With r2SCAN, we obtain for Sc3Pd2Ga (space group P4/mmm, #123) a width of hyperbolic range of 0.00 eV and a mean interband ε2 from 800 to 2500 nm of 29.
Calculations on MgAg4Al (space group Amm2, #38) with r2SCAN yield a width of hyperbolic range of 0.00 eV and a mean interband ε2 from 800 to 2500 nm of 20.
Calculations on Pd3B (space group P6322) with r2SCAN yield a width of hyperbolic range of 0.00 eV and a mean interband ε2 from 800 to 2500 nm of 32.
With r2SCAN+rVV10, we obtain for BaCu2Sb3 (space group I4/mmm, #139) a width of hyperbolic range of 0.47 eV and a mean interband ε2 from 800 to 2500 nm of 19.
With r2SCAN, we obtain for ScTi5C6 (space group C2/m, #12) a width of hyperbolic range of 0.00 eV and a mean interband ε2 from 800 to 2500 nm of 29.
Calculations on La3Mg3In8 (space group Immm, #71) with r2SCAN yield a width of hyperbolic range of 0.00 eV and a mean interband ε2 from 800 to 2500 nm of 43.
With r2SCAN, we obtain for Ag2GaAl3 (space group P63/mmc, #194) a width of hyperbolic range of 0.00 eV and a mean interband ε2 from 800 to 2500 nm of 89.
With r2SCAN, we obtain for MgZn2Ga (space group P4/mmm, #123) a width of hyperbolic range of 0.00 eV and a mean interband ε2 from 800 to 2500 nm of 28.
Calculations on Cu3Ge (space group Imm2) with r2SCAN yield a width of hyperbolic range of 0.00 eV and a mean interband ε2 from 800 to 2500 nm of 33.
With r2SCAN, we obtain for SrAu2ZnGa2 (space group P-3m1) a width of hyperbolic range of 0.77 eV and a mean interband ε2 from 800 to 2500 nm of 23.
Calculations on SrCaCu4Ge2 (space group P-6m2, #187) with r2SCAN yield a width of hyperbolic range of 0.09 eV and a mean interband ε2 from 800 to 2500 nm of 16.
With r2SCAN, we obtain for Mg3NiAg2In3 (space group P-62m, #189) a width of hyperbolic range of 0.00 eV and a mean interband ε2 from 800 to 2500 nm of 48.
Calculations on Pt2ZnIn2 (space group Immm, #71) with r2SCAN yield a width of hyperbolic range of 0.00 eV and a mean interband ε2 from 800 to 2500 nm of 22.
With r2SCAN, we obtain for Mg3Ag4Zn4 (space group I4/mmm, #139) a width of hyperbolic range of 0.00 eV and a mean interband ε2 from 800 to 2500 nm of 27.
With r2SCAN, we obtain for Ti8Ta (space group I4/mmm, #139) a width of hyperbolic range of 0.00 eV and a mean interband ε2 from 800 to 2500 nm of 29.
Calculations on AgAuGa (space group P-6m2, #187) with r2SCAN yield a width of hyperbolic range of 0.00 eV and a mean interband ε2 from 800 to 2500 nm of 40.